Relaxed structures from a DFT study of a Si vacancy near the interface of Al2O3 on Si(001)

They can include metastable forms and reference structures, such as a clean host or a free molecule. Learned potentials proposed many of the starting structures, and made any amorphous part.

A periodic cell (Al54H4O93Si103, charge -1, net moment 1 μB), relaxed in r2SCAN:
254
Lattice="10.8885 0 0 0 10.8885 0 0.0498 0.3116 31.9149" pbc="T T T"
O 3.997 7.028 0.144
H 2.661 1.939 0.222
O 1.279 4.101 0.176
Si 8.268 2.555 0.526
Si 5.057 5.841 0.547
Si 5.917 10.402 0.493
Si 0.154 5.263 0.607
Si 7.648 8.717 0.603
Si 2.993 8.188 0.731
Si 10.662 0.569 0.874
Si 2.201 3.055 1.103
Si 6.826 1.278 1.841
Si 9.382 4.169 1.839
Si 9.456 9.635 1.799
Si 1.362 6.895 1.855
Si 6.712 6.964 1.852
Si 4.037 4.231 1.951
Si 4.163 9.73 1.998
Si 0.847 1.896 2.699
Si 5.478 2.778 3.146
Si 8.127 5.591 3.182
Si 10.886 8.282 3.154
Si 8.213 0.065 3.303
Si 2.653 0.248 3.286
Si 2.709 5.584 3.342
Si 5.461 8.309 3.364
Si 9.789 1.456 4.356
Si 1.355 4.031 4.463
Si 6.847 4.152 4.525
Si 9.569 6.894 4.549
Si 4.142 1.486 4.617
Si 1.411 9.598 4.563
Si 4.118 6.908 4.653
Si 6.885 9.601 4.68
Si 8.364 2.83 5.78
Si 0.075 0.099 5.902
Si 2.787 2.879 5.94
Si 0.092 5.489 5.854
Si 5.512 5.513 5.936
Si 5.518 0.117 5.968
Si 8.26 8.237 5.985
Si 2.768 8.273 5.968
Si 6.96 1.496 7.232
Si 1.437 1.466 7.277
Si 4.158 4.188 7.313
Si 9.605 4.195 7.257
Si 1.406 6.885 7.28
Si 6.867 6.88 7.311
Si 4.133 9.643 7.317
Si 9.622 9.644 7.296
Si 8.264 0.117 8.648
Si 0.06 2.823 8.637
Si 5.565 2.848 8.62
Si 0.086 8.284 8.649
Si 2.776 0.112 8.669
Si 8.249 5.536 8.656
Si 2.799 5.556 8.655
Si 5.505 8.268 8.66
Si 4.178 1.482 9.97
Si 1.426 4.192 9.995
Si 6.891 4.192 10.031
Si 4.155 6.907 10.042
Si 9.598 6.945 10
Si 1.42 9.637 10.05
Si 6.892 9.64 10
Si 9.601 1.475 10.05
Si 5.55 0.148 11.332
Si 2.791 2.816 11.335
Si 0.073 5.583 11.336
Si 8.213 2.825 11.415
Si 5.567 5.576 11.405
Si 2.787 8.267 11.395
Si 8.242 8.288 11.395
Si 0.059 10.995 11.439
Si 4.208 9.664 12.649
Si 4.188 4.15 12.665
Si 9.571 4.266 12.686
Si 1.44 1.492 12.769
Si 6.857 1.456 12.811
Si 1.404 6.906 12.757
Si 6.931 6.941 12.821
Si 9.545 9.653 12.821
Si 10.878 2.916 14.033
Si 2.849 5.495 13.987
Si 2.881 10.97 14.04
Si 5.475 2.837 14.144
Si 10.9 8.252 14.145
Si 5.556 8.398 14.08
Si 8.3 5.551 14.205
Si 8.176 11.011 14.257
Si 4.173 6.953 15.245
Si 1.456 9.655 15.349
Si 1.464 4.175 15.352
Si 4.119 1.456 15.546
Si 9.524 1.64 15.507
Si 6.85 4.178 15.515
Si 9.615 6.928 15.673
Si 6.786 9.665 15.707
Si 0.487 0.589 16.405
Si 2.18 2.272 16.564
Si 5.711 5.885 16.631
Si 2.692 8.121 16.6
Si 0.536 5.791 16.745
Si 7.974 2.72 17.032
Si 7.989 8.087 17.027
Si 5.607 0.42 17.088
O 1.597 6.998 17.159
O 6.869 6.885 17.293
O 6.981 1.375 17.509
H 4.917 5.335 17.747
H 0.179 0.306 17.838
O 3.603 8.717 17.783
O 2.21 2.355 18.232
O 0.437 5.035 18.2
O 8.526 8.744 18.402
O 8.295 3.351 18.465
O 5.199 0.382 18.732
Al 1.08 3.634 19.241
Al 1.626 0.86 19.281
O 1.527 10.034 19.292
Al 7.031 0.896 19.406
Al 3.747 8.281 19.445
O 8.794 0.62 19.605
O 2.519 4.682 19.58
O 5.453 7.637 19.581
O 0.355 2.061 19.679
Al 1.177 6.06 19.736
O 5.436 4.713 19.827
O 7.937 5.629 19.858
Al 8.659 9.644 19.932
Al 6.273 6.176 20.018
O 2.266 7.483 20.001
Al 7.646 3.79 20.136
O 10.707 7.218 20.091
O 6.595 2.309 20.315
O 6.918 10.172 20.315
Al 4.446 0.214 20.418
Al 0.877 8.79 20.364
O 2.901 1.061 20.515
Al 9.843 1.615 20.628
Al 3.919 4.444 20.57
O 0.304 4.692 20.578
Al 9.136 6.649 20.704
O 4.297 9.405 20.704
O 10.188 9.639 20.805
Al 6.041 8.715 20.977
O 8.097 8.123 21.094
O 9.082 3.149 21.157
O 4.147 3.051 21.623
O 6.11 6.653 21.772
O 5.243 0.746 21.921
O 10.631 0.946 22.044
O 3.419 5.517 21.997
Al 2.826 1.924 22.064
Al 5.863 2.518 22.064
O 6.944 4.077 22.059
Al 10.452 4.456 22.144
O 1.391 9.222 22.125
O 9.096 5.705 22.231
O 1.539 3.136 22.374
Al 10.652 10.05 22.521
Al 4.661 6.494 22.747
O 6.233 9.155 22.746
O 7.378 1.69 22.912
Al 8.22 8.464 22.9
Al 6.683 10.949 22.911
Al 8.339 3.139 22.977
Al 2.182 4.669 22.971
O 0.728 5.63 23.069
Al 7.238 5.592 23.106
O 10.009 8.317 23.187
O 8.376 10.243 23.238
O 2.194 0.917 23.347
O 3.983 7.985 23.274
O 10.085 3.187 23.441
Al 2.429 8.794 23.439
Al 0.445 1.827 23.513
O 5.296 2.753 23.96
O 5.498 5.587 23.974
Al 10.915 7.013 23.974
O 7.666 7.162 23.962
O 10.77 10.837 24.25
O 7.975 4.369 24.32
Al 4.988 9.201 24.284
O 2.995 4.159 24.425
O 5.743 10.851 24.501
O 1.462 7.88 24.613
Al 4.755 4.228 24.701
O 3.21 9.789 24.741
Al 9.147 10.518 24.837
Al 2.159 0.481 25.115
Al 5.091 1.45 25.093
O 1.052 2.092 25.294
O 10.258 6.188 25.388
Al 8.887 5.071 25.624
O 5.716 8.298 25.638
O 3.464 1.616 25.709
Al 7.409 7.696 25.655
O 8.541 9.081 25.676
Al 2.314 3.206 25.862
O 8.546 0.649 26.165
Al 2.003 8.49 26.239
O 4.488 4.381 26.473
O 1.844 4.966 26.547
O 7.731 6.116 26.46
O 1.462 10.278 26.49
O 5.894 2.066 26.555
O 3.474 7.474 26.76
O 9.891 4.247 26.852
Al 0.283 5.798 26.954
Al 3.39 5.741 27.054
Al 7.372 1.423 27.18
O 0.804 7.581 27.241
Al 8.215 9.8 27.34
Al 5.193 8.143 27.41
O 2.726 2.937 27.731
Al 4.721 2.895 27.661
O 7.261 8.32 27.662
Al 0.425 10.892 27.823
O 9.92 9.774 27.903
Al 9.704 3.011 28.064
O 7.985 2.692 28.181
Al 7.623 6.622 28.188
O 7.048 10.931 28.203
O 5.668 6.588 28.27
O 4.682 9.481 28.327
O 10.638 1.553 28.423
Al 10.609 8.209 28.516
O 9.441 6.926 28.556
O 0.528 5.28 28.709
O 4.432 1.401 28.762
O 3.323 5.334 28.834
O 5.597 3.823 28.918
Al 1.92 4.247 28.884
Al 2.707 1.603 28.981
O 1.803 11.003 29.017
Al 5.443 10.791 29.11
O 7.966 5.252 29.309
Al 5.004 5.439 29.411
Al 7.264 3.669 29.521
O 9.933 3.57 29.74
Al 9.819 5.449 29.66
O 1.698 2.781 29.922
O 0.401 8.809 29.931
Al 10.901 2.164 30.311
Al 1.373 10.055 30.494
O 5.648 10.918 30.83
O 5.528 5.548 31.026
O 7.46 3.092 31.105
H 8.042 8.635 31.114
O 10.309 6.053 31.202
O 0.58 0.617 31.264
O 2.639 9.494 31.448
O 9.721 1.994 31.891

A periodic cell (Al54H4O93Si103, charge -1, net moment 1 μB), relaxed in r2SCAN:
254
Lattice="10.8885 0 0 0 10.8885 0 0.0498 0.3116 31.9149" pbc="T T T"
O 1.469 4.185 0.052
O 4.075 7.034 0.1
Si 5.152 5.871 0.541
Si 6.064 10.407 0.516
Si 8.396 2.519 0.634
Si 0.237 5.169 0.633
Si 7.775 8.735 0.641
Si 10.713 0.399 0.739
Si 2.57 3.136 0.749
Si 3.075 8.2 0.687
Si 1.393 6.921 1.787
Si 6.863 6.923 1.826
Si 9.471 9.693 1.939
Si 6.985 1.241 1.969
Si 1.433 1.528 2.035
Si 4.145 4.299 1.985
Si 4.348 9.637 1.961
Si 9.646 3.958 2.1
Si 0.056 8.303 3.137
Si 2.903 0.126 3.192
Si 5.569 2.804 3.151
Si 8.258 5.546 3.177
Si 2.729 5.638 3.289
Si 5.576 8.239 3.341
Si 8.409 0.182 3.575
Si 0.059 2.575 3.676
Si 6.848 4.237 4.539
Si 1.361 9.77 4.475
Si 4.175 1.537 4.584
Si 1.422 4.236 4.638
Si 4.074 7.001 4.631
Si 9.58 6.968 4.551
Si 6.906 9.644 4.64
Si 10.756 0.532 5.432
Si 5.513 0.153 5.944
Si 0.048 5.625 5.943
Si 5.48 5.62 5.928
Si 2.7 8.418 5.931
Si 2.817 2.908 5.962
Si 8.178 2.927 5.962
Si 8.261 8.323 5.979
Si 9.628 9.888 7.096
Si 1.319 1.53 7.153
Si 6.844 1.552 7.307
Si 4.148 4.28 7.309
Si 9.556 4.275 7.297
Si 1.385 7.027 7.295
Si 6.855 6.973 7.302
Si 4.097 9.724 7.297
Si 2.69 0.201 8.595
Si 8.249 0.189 8.611
Si 0.043 2.894 8.617
Si 2.768 5.65 8.642
Si 5.476 8.351 8.645
Si 0.028 8.476 8.558
Si 5.482 2.926 8.665
Si 8.208 5.635 8.673
Si 9.567 7.088 9.949
Si 9.573 1.548 10.028
Si 4.078 1.554 9.958
Si 1.391 4.278 9.977
Si 6.857 4.266 10.034
Si 4.135 6.983 10.03
Si 1.382 9.73 10.019
Si 6.87 9.721 9.977
Si 5.501 0.227 11.295
Si 2.735 2.899 11.34
Si 0.032 5.692 11.29
Si 0.026 0.184 11.425
Si 8.186 2.895 11.401
Si 5.535 5.648 11.405
Si 2.749 8.346 11.364
Si 8.206 8.373 11.387
Si 4.18 9.733 12.625
Si 4.157 4.215 12.661
Si 9.543 4.351 12.656
Si 1.374 6.979 12.732
Si 6.818 1.523 12.787
Si 1.399 1.564 12.768
Si 6.906 7.008 12.812
Si 9.52 9.724 12.812
Si 2.854 0.146 14.025
Si 10.842 2.996 14.017
Si 2.815 5.564 13.971
Si 5.448 2.899 14.138
Si 10.876 8.315 14.134
Si 5.525 8.462 14.062
Si 8.141 0.189 14.237
Si 8.272 5.611 14.196
Si 4.15 7.01 15.231
Si 1.443 4.23 15.34
Si 1.443 9.708 15.34
Si 4.101 1.506 15.539
Si 9.494 1.702 15.485
Si 6.829 4.228 15.518
Si 9.599 6.976 15.662
Si 6.768 9.715 15.69
Si 0.46 0.643 16.378
Si 2.156 2.318 16.549
Si 5.685 5.938 16.623
Si 2.675 8.169 16.599
Si 0.52 5.836 16.742
Si 7.954 2.753 17.032
Si 7.972 8.13 17.01
Si 5.589 0.455 17.078
O 1.574 7.049 17.145
O 6.844 6.941 17.276
O 6.964 1.405 17.505
H 4.891 5.399 17.747
H 0.152 0.359 17.812
O 3.59 8.735 17.797
O 2.173 2.377 18.22
O 0.439 5.067 18.194
O 8.511 8.769 18.392
O 8.291 3.354 18.474
O 5.192 0.389 18.725
Al 1.046 3.639 19.238
Al 1.603 0.865 19.267
O 1.474 10.041 19.286
Al 7.019 0.892 19.399
Al 3.731 8.267 19.451
O 8.78 0.611 19.605
O 2.486 4.673 19.613
O 5.43 7.611 19.616
O 0.337 2.061 19.688
O 5.401 4.699 19.831
Al 1.151 6.057 19.75
O 7.915 5.609 19.872
Al 8.642 9.636 19.935
O 2.243 7.481 20.001
Al 7.641 3.771 20.148
Al 6.252 6.148 20.052
O 10.684 7.216 20.102
O 6.582 2.296 20.32
O 6.903 10.166 20.316
Al 4.433 0.216 20.412
Al 0.851 8.789 20.363
O 2.885 1.059 20.499
Al 9.832 1.594 20.636
Al 3.894 4.425 20.588
O 0.246 4.69 20.562
Al 9.121 6.623 20.716
O 4.278 9.407 20.694
O 10.159 9.626 20.823
Al 6.02 8.719 20.974
O 8.074 8.102 21.097
O 9.072 3.125 21.174
O 4.129 3.03 21.642
O 6.108 6.598 21.805
O 5.228 0.726 21.926
O 3.406 5.492 22.021
O 10.612 0.925 22.054
Al 2.792 1.911 22.056
Al 5.848 2.494 22.075
O 6.929 4.047 22.068
Al 10.445 4.422 22.149
O 1.373 9.203 22.128
O 9.084 5.681 22.247
O 1.509 3.129 22.366
Al 10.633 10.026 22.534
O 6.21 9.13 22.744
Al 4.655 6.453 22.773
O 7.368 1.659 22.914
Al 8.202 8.431 22.904
Al 6.666 10.923 22.919
Al 8.326 3.11 22.984
Al 2.174 4.64 22.995
O 0.719 5.6 23.065
Al 7.222 5.563 23.118
O 9.992 8.287 23.2
O 2.165 0.906 23.343
O 3.979 7.949 23.28
O 8.35 10.205 23.265
Al 2.424 8.757 23.428
Al 0.419 1.793 23.533
O 10.07 3.16 23.46
O 5.295 2.717 23.985
O 5.483 5.553 24.01
Al 10.898 6.973 23.975
O 7.648 7.14 23.98
O 7.954 4.334 24.326
Al 4.979 9.17 24.293
O 10.741 10.813 24.256
O 2.987 4.107 24.442
O 5.743 10.817 24.515
O 1.461 7.832 24.601
Al 4.746 4.187 24.732
O 3.212 9.772 24.706
Al 9.124 10.485 24.858
Al 2.154 0.435 25.101
Al 5.083 1.411 25.112
O 1.042 2.043 25.316
O 10.257 6.126 25.385
Al 8.875 5.029 25.62
O 3.452 1.562 25.722
Al 7.394 7.66 25.677
O 5.7 8.272 25.667
O 8.535 9.046 25.718
Al 2.313 3.15 25.887
O 8.568 0.627 26.195
Al 1.974 8.404 26.24
O 1.434 10.194 26.445
O 4.478 4.315 26.51
O 7.729 6.072 26.466
O 5.882 2.003 26.587
O 1.841 4.899 26.564
O 9.866 4.19 26.85
O 3.454 7.414 26.789
Al 0.274 5.706 26.96
Al 3.379 5.676 27.101
Al 7.361 1.354 27.206
O 0.777 7.491 27.22
Al 5.18 8.081 27.443
Al 8.223 9.717 27.394
Al 4.72 2.83 27.709
O 7.255 8.244 27.693
O 2.722 2.872 27.768
Al 0.406 10.83 27.766
Al 9.667 2.941 28.041
O 9.933 9.687 27.976
O 7.957 2.606 28.242
Al 7.617 6.543 28.202
O 7.049 10.851 28.215
O 5.647 6.503 28.272
O 10.612 1.479 28.366
O 4.697 9.392 28.416
Al 10.626 8.1 28.532
O 9.428 6.851 28.604
O 0.518 5.205 28.734
O 4.421 1.313 28.785
O 3.314 5.247 28.881
O 1.794 10.894 28.945
Al 2.692 1.502 28.974
O 5.598 3.733 28.989
Al 1.902 4.162 28.955
Al 5.462 10.727 29.157
O 7.957 5.171 29.313
Al 5.006 5.363 29.441
Al 7.274 3.595 29.61
O 9.92 3.474 29.715
Al 9.804 5.358 29.696
O 1.644 2.644 29.929
O 0.544 8.549 29.933
Al 10.848 2.031 30.243
Al 1.409 9.903 30.406
O 5.775 10.943 30.853
O 5.573 5.506 31.038
O 0.433 0.392 31.082
O 7.576 3.165 31.238
H 8.243 8.68 31.163
O 10.22 5.849 31.305
O 2.695 9.544 31.437
H 3.406 2.78 31.585
O 9.81 1.943 31.905

A periodic cell (Al54H4O93Si103, charge -1, net moment 1 μB), relaxed in r2SCAN:
254
Lattice="10.8885 0 0 0 10.8885 0 0.0498 0.3116 31.9149" pbc="T T T"
O 9.715 1.731 0.01
O 4.009 7.148 0.112
Si 0.218 5.37 0.504
Si 5.136 6.021 0.521
Si 5.973 10.472 0.514
Si 8.351 2.632 0.584
Si 2.604 3.31 0.624
Si 3.022 8.318 0.718
Si 10.6 0.466 0.82
Si 7.831 9.071 1.008
Si 6.776 1.414 1.8
Si 1.274 7.115 1.794
Si 6.864 7.073 1.813
Si 1.505 1.614 1.854
Si 9.593 4.205 1.875
Si 4.098 4.458 1.965
Si 4.315 9.699 2.021
Si 9.147 10.241 2.649
Si 5.489 2.905 3.132
Si 8.233 5.643 3.141
Si 2.853 0.208 3.203
Si 0.089 2.873 3.264
Si 2.657 5.763 3.283
Si 10.813 8.498 3.252
Si 5.586 8.303 3.385
Si 9.642 1.277 4.341
Si 6.902 4.216 4.492
Si 7.097 9.724 4.462
Si 4.194 1.548 4.575
Si 1.42 4.274 4.606
Si 4.146 6.964 4.637
Si 9.582 6.975 4.579
Si 1.49 9.682 4.559
Si 5.612 0.117 5.844
Si 8.258 2.725 5.751
Si 0.102 0.125 5.897
Si 2.802 2.884 5.929
Si 5.531 5.547 5.908
Si 0.048 5.6 5.946
Si 2.813 8.329 5.963
Si 8.224 8.308 5.954
Si 9.575 4.143 7.206
Si 1.433 1.501 7.277
Si 6.902 1.491 7.25
Si 4.169 4.223 7.287
Si 6.874 6.919 7.29
Si 1.431 6.961 7.303
Si 4.202 9.693 7.263
Si 9.631 9.658 7.274
Si 2.802 0.129 8.629
Si 8.27 0.135 8.629
Si 0.055 2.847 8.634
Si 5.531 2.859 8.621
Si 8.237 5.524 8.61
Si 2.81 5.586 8.643
Si 5.518 8.298 8.645
Si 0.079 8.32 8.66
Si 4.16 1.496 9.972
Si 9.598 1.49 10.04
Si 1.427 4.219 9.981
Si 6.881 4.205 10.011
Si 4.165 6.937 10.028
Si 9.593 6.937 9.97
Si 1.434 9.667 10.033
Si 6.905 9.656 9.99
Si 5.551 0.161 11.319
Si 2.778 2.832 11.331
Si 0.069 5.598 11.325
Si 0.062 0.124 11.425
Si 8.204 2.839 11.399
Si 5.565 5.592 11.391
Si 2.786 8.285 11.382
Si 8.243 8.287 11.377
Si 4.209 9.677 12.639
Si 4.185 4.164 12.653
Si 9.564 4.276 12.672
Si 1.402 6.92 12.743
Si 1.431 1.507 12.764
Si 6.852 1.467 12.8
Si 6.929 6.949 12.811
Si 9.548 9.656 12.801
Si 10.864 2.924 14.025
Si 2.842 5.505 13.976
Si 2.877 10.981 14.029
Si 5.469 2.847 14.136
Si 10.898 8.26 14.135
Si 5.551 8.403 14.069
Si 8.295 5.557 14.197
Si 8.171 11.013 14.24
Si 4.17 6.957 15.236
Si 1.457 4.179 15.34
Si 1.458 9.66 15.338
Si 4.111 1.465 15.539
Si 9.513 1.64 15.496
Si 6.847 4.181 15.512
Si 9.611 6.932 15.662
Si 6.781 9.669 15.694
Si 0.479 0.59 16.388
Si 2.168 2.275 16.557
Si 5.705 5.888 16.627
Si 2.688 8.122 16.593
Si 0.529 5.793 16.736
Si 7.963 2.711 17.03
Si 7.983 8.088 17.014
Si 5.593 0.417 17.078
O 1.588 7.001 17.14
O 6.859 6.895 17.281
O 6.968 1.367 17.503
H 4.915 5.339 17.747
H 0.171 0.304 17.821
O 3.592 8.704 17.789
O 2.181 2.348 18.225
O 0.432 5.033 18.19
O 8.52 8.736 18.392
O 8.284 3.33 18.469
O 5.181 0.372 18.721
Al 1.045 3.616 19.238
Al 1.6 0.843 19.273
O 1.488 10.018 19.289
Al 7.012 0.875 19.399
Al 3.721 8.254 19.448
O 8.773 0.596 19.603
O 2.482 4.656 19.605
O 5.422 7.599 19.607
O 0.33 2.04 19.678
Al 1.145 6.037 19.746
O 5.394 4.685 19.83
O 7.905 5.596 19.865
Al 8.636 9.62 19.928
Al 6.241 6.137 20.047
O 2.236 7.462 19.999
Al 7.627 3.758 20.141
O 10.677 7.198 20.096
O 6.57 2.282 20.314
O 6.895 10.147 20.3
Al 4.424 0.203 20.41
Al 0.846 8.771 20.362
O 2.876 1.045 20.508
Al 9.823 1.583 20.631
Al 3.886 4.415 20.587
O 0.245 4.671 20.561
Al 9.11 6.613 20.708
O 4.27 9.394 20.69
O 10.156 9.615 20.813
Al 6.01 8.707 20.969
O 8.064 8.091 21.09
O 9.059 3.113 21.165
O 4.12 3.021 21.641
O 6.091 6.593 21.799
O 5.22 0.716 21.92
O 10.606 0.916 22.049
O 3.392 5.486 22.013
Al 2.788 1.899 22.063
Al 5.838 2.485 22.072
O 6.915 4.039 22.059
Al 10.431 4.417 22.143
O 1.365 9.199 22.122
O 9.073 5.671 22.237
O 1.499 3.113 22.363
Al 10.625 10.019 22.527
O 6.198 9.127 22.738
Al 4.637 6.451 22.77
O 7.354 1.654 22.912
Al 8.19 8.429 22.895
Al 6.65 10.919 22.923
Al 8.314 3.104 22.977
Al 2.159 4.631 22.986
O 0.706 5.595 23.059
Al 7.204 5.556 23.109
O 9.98 8.285 23.186
O 3.961 7.952 23.271
O 8.336 10.202 23.26
O 2.163 0.897 23.353
Al 2.406 8.758 23.429
Al 0.41 1.793 23.527
O 10.057 3.155 23.45
O 5.28 2.708 23.989
O 5.465 5.545 24.003
Al 10.885 6.972 23.964
O 7.634 7.134 23.962
O 7.939 4.329 24.313
Al 4.959 9.168 24.286
O 10.732 10.806 24.254
O 2.974 4.089 24.424
O 5.712 10.818 24.51
O 1.439 7.835 24.593
Al 4.725 4.18 24.729
O 3.184 9.757 24.73
Al 9.114 10.476 24.852
Al 2.128 0.442 25.117
Al 5.053 1.409 25.122
O 1.022 2.05 25.311
O 10.228 6.137 25.37
Al 8.853 5.036 25.607
O 5.685 8.268 25.645
O 3.425 1.57 25.745
Al 7.376 7.66 25.654
O 8.524 9.036 25.706
Al 2.285 3.167 25.889
O 8.532 0.607 26.189
Al 1.972 8.423 26.226
O 7.688 6.07 26.438
O 4.433 4.304 26.507
O 1.816 4.919 26.508
O 1.417 10.213 26.466
O 5.847 2 26.598
O 9.845 4.197 26.83
O 3.441 7.412 26.767
Al 0.258 5.721 26.936
Al 3.338 5.677 27.092
Al 7.335 1.357 27.199
O 0.78 7.501 27.204
Al 5.149 8.081 27.413
Al 8.199 9.727 27.378
Al 4.676 2.833 27.715
O 7.228 8.257 27.68
O 2.669 2.89 27.802
Al 0.377 10.839 27.783
Al 9.654 2.956 28.026
O 9.907 9.692 27.968
O 7.936 2.633 28.202
O 5.619 6.51 28.243
Al 7.587 6.556 28.164
O 7.024 10.861 28.218
O 10.57 1.488 28.371
O 4.657 9.41 28.357
O 9.423 6.844 28.499
Al 10.618 8.105 28.506
O 0.506 5.192 28.696
O 4.379 1.323 28.8
O 3.278 5.264 28.879
Al 2.647 1.515 29.006
O 5.561 3.759 28.982
Al 1.876 4.168 29.02
O 1.73 10.922 28.994
Al 5.421 10.723 29.132
O 7.93 5.206 29.289
Al 4.973 5.395 29.432
Al 7.249 3.624 29.551
Al 9.784 5.385 29.623
O 9.883 3.501 29.705
O 0.529 8.557 29.912
O 1.59 2.638 29.98
Al 10.777 2.035 30.265
Al 1.304 9.94 30.452
O 5.717 10.861 30.837
O 5.528 5.63 31.023
O 0.25 0.37 31.122
O 10.252 6.046 31.146
O 7.52 3.184 31.175
H 3.495 3.113 31.413
O 2.616 9.669 31.485
H 8.756 9.223 31.711
O 1.519 4.676 31.89
